First-principles data

DFT (PBEsol) predicts that CsRbLiRhBr6 (No. 156) has an average electron effective mass of 1.09 m0. Hartree-Fock+SOC predicts that OsGa3 (No. 136) (pressure: 3 GPa) has a calculated electronic band gap of 5.71 eV.